Simulation summary

At the r²SCAN level, Ni$_{2}$Ga$_{3}$ (space group P$\bar{3}$m1) shows an E$_{form}$ of -0.43 eV per atom.

At the r²SCAN level, CuZnGaSe$_{3}$ (space group I$\bar{4}$2d) shows an E$_{form}$ of -0.66 eV per atom.

At the r²SCAN level, defect chalcopyrite cadmium gallium selenide (space group I$\bar{4}$) shows an E$_{form}$ of -0.75 eV per atom.

At the r²SCAN level, Zr$_{2}$Fe (space group I4/mcm) shows an E$_{form}$ of 0.01 eV per atom.